Simulation summary

Calculations on SiCl$_{3}$CH$_{3}$* → CH$_{3}$* + SiCl$_{3}$* on HfSi(210) (Si-term., b < c < a) with optB88-vdW//rev-vdW-DF2 (remark: the same calculation in rev-vdW-DF2 missed its lab check; only an estimate, as no saddle converged) yield an activation barrier from the adsorbed reactant of 0.88 eV and an energy of the transition state relative to the gas-phase reactant of 0.08 eV.
Calculations on loss of one H atom from adsorbed CH$_{3}$NH$_{2}$ to the surface, forming CH$_{3}$NH* and H*, on Si-terminated TaSi$_{2}$(10$\bar{1}$2) with rev-vdW-DF2 (remark: this method missed its lab check) yield an activation barrier from the adsorbed reactant of 0.96 eV and an energy of the transition state relative to the gas-phase reactant of -0.09 eV.
With rev-vdW-DF2, we obtain for the reaction RuCp(CO)* → Ru(Cp)* + CO* on Ru(10-11) (remark: this method missed its lab check) an activation barrier from the adsorbed reactant of 0.45 eV.
With optB88-vdW//rev-vdW-DF2, we obtain for the reaction BH2* → BH* + H* on Cu(111) (remark: the same calculation in rev-vdW-DF2 missed its lab check) an activation barrier from the adsorbed reactant of 0.55 eV.
Calculations on loss of one H atom from adsorbed CH$_{3}$CH$_{2}$CH$_{2}$ to the surface, forming CH$_{3}$CHCH$_{2}$* and H*, on Si-terminated Mo$_{3}$Si(110) with rev-vdW-DF2 (remark: this method missed its lab check) yield an activation barrier from the adsorbed reactant of 1.08 eV.
Calculations on AlHF* → AlF* + H* on Al/Ir-terminated IrAl(110) with rev-vdW-DF2 (remark: this method missed its lab check; a bond is so stretched that an adsorbate may be little more than its pieces) yield an activation barrier from the adsorbed reactant of 0.12 eV.
With rev-vdW-DF2, we obtain for the bond-breaking step CH$_{3}$CH(CH$_{3}$)OH* → CH$_{3}$CH(CH$_{2}$)OH* + H* on fluorine-precovered iridium (111), 11.6 F nm⁻² (1.03 nm² cell) (remark: this method missed its lab check on clean surfaces' barriers) an activation barrier from the adsorbed reactant of 0.48 eV and an energy of the transition state less that on the clean surface, both relative to the gas of -1.61 eV.
Calculations on dissociation of adsorbed cyclo[C(CH$_{2}$CH$_{3}$)CH$_{2}$CH$_{2}$CH$_{2}$CH] into cyclo[C(CH$_{2}$CH$_{3}$)CH$_{2}$CH$_{2}$CHCH]* and H* on Ni(111) with r2SCAN+rVV10//rev-vdW-DF2 (remark: the same calculation in rev-vdW-DF2 missed its lab check) yield an activation barrier from the adsorbed reactant of 0.40 eV and an energy of the transition state relative to the gas-phase reactant of -0.93 eV.
Calculations on the reaction AlH3(N(CH3)3)* → AlH2(N(CH3)3)* + H* on Al/Ni-terminated NiAl(110) precovered with 8.5 CO per nm² (0.94 nm² cell) with rev-vdW-DF2 (remark: this method missed its lab check on clean surfaces' barriers; the saddle has no imaginary mode on a rigid slab; the layer rearranges into a higher form than its reference, and a lower one may exist) yield an activation barrier from the adsorbed reactant of 0.18 eV, an energy of the transition state relative to the gas-phase reactant of -0.65 eV and an energy of the transition state less that on the clean surface, both relative to the gas of 1.20 eV.
Calculations on the dissociation of adsorbed CHNH$_{2}$ into adsorbed NH$_{2}$ and CH on Ni/Si-terminated NiSi(010) (lattice parameters b < a < c) with optB88-vdW//rev-vdW-DF2 (remark: the same calculation in rev-vdW-DF2 missed its lab check) yield an activation barrier from the adsorbed reactant of 0.94 eV.
With rev-vdW-DF2, we obtain for the reaction cyclo[CH2CH2CHCHCH]* → CpH* + H* on Si-terminated C54-TiSi2(111) (remark: this method missed its lab check) an activation barrier from the adsorbed reactant of 0.75 eV.
With RPBE//rev-vdW-DF2, we obtain for the reaction Rh(CO)* → Rh* + CO* on Si-terminated MnP-type RhSi(011) (axes b < a < c) an activation barrier from the adsorbed reactant of 1.08 eV.
Calculations on CH$_{3}$NH$_{2}$* dissociation to CH$_{3}$NH* + H* over the hexagonal MoSi$_{2}$(10$\bar{1}$1) surface with Si termination with RPBE//rev-vdW-DF2 yield an activation barrier from the adsorbed reactant of 1.00 eV and an energy of the transition state relative to the gas-phase reactant of 0.36 eV.
With RPBE//rev-vdW-DF2, we obtain for the elementary step Al(Me-amd)(CH$_{3}$)$_{2}$* → Al(CH$_{3}$)$_{2}$* + Me-amd* on the Al/Sc-terminated Al$_{3}$Sc (111) facet (Me-amd: N,N'-dimethylacetamidinate) (remark: the reactant is unbound in this method, so this means little) an activation barrier from the adsorbed reactant of 0.62 eV.
Calculations on the bond-breaking step MoF$_{5}$* → MoF$_{4}$* + F* on boron-precovered molybdenum (110), 23.2 B nm⁻² (1.12 nm² cell) with rev-vdW-DF2 (remark: this method missed its lab check on clean surfaces' barriers; a ligand has nearly left the adsorbed molecule; the saddle has no imaginary mode on a rigid slab) yield an activation barrier from the adsorbed reactant of 0.07 eV.
Calculations on the reaction C6H6* → cyclo[CCHCHCHCHCH]* + H* on Mo/N-terminated β-Mo2N(001) with rev-vdW-DF2 (remark: this method missed its lab check) yield an activation barrier from the adsorbed reactant of 1.15 eV and an energy of the transition state relative to the gas-phase reactant of -1.40 eV.
Calculations on AlClI* → AlI* + Cl* on Al/Rh-terminated RhAl(110) with r2SCAN+rVV10//rev-vdW-DF2 (remark: the same calculation in rev-vdW-DF2 missed its lab check; a pose with a barely broken bond is lower; a lower path, on which other bonds change too, may exist) yield an activation barrier from the adsorbed reactant of 0.57 eV.
With rev-vdW-DF2, we obtain for the dissociation of Ni(CH$_{3}$NC(CH$_{2}$)NCH$_{3}$)* into Ni* and CH$_{3}$NC(CH$_{2}$)NCH$_{3}$* on Si-terminated NiSi$_{2}$(111) (remark: this method missed its lab check) an activation barrier from the adsorbed reactant of 0.87 eV.
Calculations on the reaction CCHCHC(C)CHC* → CCHCHCC* + CHC* on Rh(211) with r2SCAN+rVV10//rev-vdW-DF2 (remark: the same calculation in rev-vdW-DF2 missed its lab check; the slab's lower magnetic state isn't used) yield an activation barrier from the adsorbed reactant of 1.18 eV.
With r2SCAN+rVV10//rev-vdW-DF2, we obtain for the reaction Cu(hfac)2* → Cu(CF3C(O)CC(CF3)O)(hfac)* + H* on Al-terminated θ-CuAl2(001) precovered with 1.1 hfac per nm² (1.83 nm² cell, hfac: hexafluoroacetylacetonate) (remark: the same calculation in rev-vdW-DF2 missed its lab check on clean surfaces' barriers; the surface itself rearranges; the layer rearranges into a higher form than its reference, and a lower one may exist) an activation barrier from the adsorbed reactant of 2.93 eV, an energy of the transition state relative to the gas-phase reactant of -3.31 eV and an energy of the transition state less that on the clean surface, both relative to the gas of 0.60 eV.
Calculations on scission of CH$_{2}$NHC* into CH$_{2}$NC* and H* on the (100) face of the δ phase of Ni$_{2}$Si terminated by Ni (axes b < a < c) with RPBE//rev-vdW-DF2 yield an activation barrier from the adsorbed reactant of 0.82 eV.
With r2SCAN+rVV10//rev-vdW-DF2, we obtain for TiH(NH$_{2}$)F* → TiH(NH$_{2}$)* + F* on N/Ti-terminated TiN(100) (remark: the same calculation in rev-vdW-DF2 missed its lab check) an activation barrier from the adsorbed reactant of 1.55 eV.
Calculations on the elementary step CH$_{2}$NH* → CH$_{2}$* + NH* on Si-terminated IrSi(011) (b < a < c setting) with rev-vdW-DF2 (remark: this method missed its lab check) yield an activation barrier from the adsorbed reactant of 1.69 eV and an energy of the transition state relative to the gas-phase reactant of 0.00 eV.
Calculations on the conversion of Ta(NH$_{2}$)F$_{2}$* to Ta(HF)(NH)F* on N-terminated ε-TaN(10$\bar{1}$1) with optB88-vdW//rev-vdW-DF2 (remark: the same calculation in rev-vdW-DF2 missed its lab check) yield an activation barrier from the adsorbed reactant of 2.14 eV.